Calculated properties

parallel-stacked 3-layer MoS2 with an AbA BcB AbA sequence, site order: bottom to top, uppercase = anion
functional: rev-vdW-DF2
remark: not checked against measurements
calculated Eg: 1.1 eV

w-ZnO:Cd with Cd at 25% of cation sites, (0001) film, in-plane biaxial strain +1%, a single quasi-random Zn36Cd12O48 configuration
functional: r2SCAN+rVV10
remark: the same calculation in HSE06 missed its lab check
calculated Eg (counting any defect levels): 0.8 eV

180° polarization domain wall on (11-20) in wurtzite-structure CdS, IDB with armchair geometry
functional: HSE06 on r2SCAN+rVV10 geometries
remark: not checked against measurements; small changes of the gap are unreliable
calculated Eg (of a single domain, on the supercell's k-mesh): 2.2 eV
calculated Eg (with the walls, on the supercell's k-mesh): 2.2 eV
VBM shift relative to a single domain: 0.01 eV
ΔEc relative to a single domain: 0.04 eV

Na/Al co-substituted ZnO in the layered hexagonal phase, kept flat, with cation-site fractions of 16.7% and 16.7%, respectively, zero stress, one Zn32Na8Al8O48 special quasirandom structure (SQS)
functional: r2SCAN+rVV10
remark: the same calculation in HSE06 missed its lab check
calculated Eg (counting any defect levels): 1.4 eV

180° polarization domain wall on (10-10) in wurtzite-structure SiC, (10-10) inversion domain boundary, IDB* structure, εxx = εyy = -4% with z ∥ c
functional: r2SCAN+rVV10
remark: not checked against measurements; small changes of the gap are unreliable
calculated Eg (of a single domain, on the supercell's k-mesh): 2.1 eV
calculated Eg (with the walls, on the supercell's k-mesh): 2.3 eV
VBM shift relative to a single domain: -0.04 eV
ΔEc relative to a single domain: 0.10 eV

Ca2ZrO4 member of the Ruddlesden-Popper homologous series, (001) film, in-plane strain εxx = εyy = -2%, space group Pbca
functional: HSE06 on r2SCAN+rVV10 geometries
remark: not checked against measurements
calculated Eg: 5.8 eV

bulk tetragonal PbTiO3 (space group P4mm), at -3% biaxial strain in its (001) plane
functional: r2SCAN+rVV10
remark: not checked against measurements
calculated Eg: 2.1 eV

w-AlN:Y with Y at 16.7% of cation sites, (0001)-oriented film at -3% epitaxial strain, biaxial, one Al40Y8N48 special quasirandom structure, uniform switching through the hexagonal layered (h-BN-type) phase
functional: HSE06 on r2SCAN+rVV10 geometries
calculated Eg (at the transition state): 3.3 eV

HfO2 with the monoclinic P21/c structure and 12.5% cationic substitution by Ce, epitaxial constraint: polar phase (001), biaxial strain +2%, orientation of lowest energy for this phase, 1 SQS, Hf28Ce4O64
functional: HSE06 on r2SCAN+rVV10 geometries
remark: not checked against measurements
calculated Eg (counting any defect levels): 3.9 eV

ZrO2:Sb (Pca2₁, 6.25% cation-site substitution, 1.56% of O sites vacant for charge balance), zero stress, one Zr30Sb2O63 special quasirandom structure (SQS)
functional: r2SCAN
remark: not checked against measurements
calculated Eg (counting any defect levels): 2.6 eV

monolayer HfSe2 on a polar monolayer of CuInP2Se6, √3×√3 on 1×1 cells, rotated by 30°, the polar layer strained to fit, the polar layer's dipole away from HfSe2, which lies on its side without the Cu
functional: rev-vdW-DF2 with spin-orbit coupling
remark: not checked against measurements
calculated Eg: 0.3 eV

layered hexagonal (held flat) GaN with Yb on 25% of the cation sites, stress-free, one quasi-random Ga36Yb12N48 cell
functional: HSE06 on r2SCAN+rVV10 geometries
remark: this method missed its lab check; 4f levels left out
calculated Eg (counting any defect levels): 2.3 eV

Y-doped, O-deficient Pca2_1 Hf0.5Zr0.5O2 with Y on 6.25% of cation sites and O vacancies on 1.56% (charge-compensating) plus 3.12% (uncompensated) of the O sites, σ = 0, Hf15Zr15Y2O61 SQS (one configuration), lowest path found for P reversal of 32 f.u., no constraint on the path
functional: HSE06 on r2SCAN+rVV10 geometries
remark: the saddle is unconfirmed
calculated Eg (at the transition state): 2.1 eV

brookite SnO2, stress-free, space group Pbca
functional: HSE06 on r2SCAN+rVV10 geometries
remark: not checked against measurements; the brookite cell's phonons weren't tested
calculated Eg: 3.1 eV

anatase phase of TiO2, (001)-oriented film under +2% biaxial strain, space group I41/amd
functional: HSE06 on r2SCAN+rVV10 geometries
remark: not checked against measurements
calculated Eg: 3.5 eV

rutile TiO2 with 2 Ti replaced by Al and 1 oxygen vacancy in a supercell of 16 formula units, lowest arrangement found, (001) film clamped to the lattice of RuO2, space group Fmm2
functional: HSE06 on r2SCAN+rVV10 geometries
remark: not checked against measurements; the rutile cell can't hold a distortion that may lower it
calculated Eg: 3.6 eV